Computed values

β-Si3N4(0001) functionalized with NH2 at 6.0/nm² and NH at 6.0/nm², band of the bend of CH bonded to two C (mixed with the skeletal bend at C bonded to two C and Si; the 8th highest in wavenumber of 9 such; one mode per cell) at the reacting site after the step N-H* + SiPh(OMe)3 → N-SiPh(OMe)2* + MeOH, 1.5 nm² per periodic cell / rev-vdW-DF2 (remark: not checked against measurements; the product may have lower forms) / IIR per cell (E ⊥ surface): 6.8 km/mol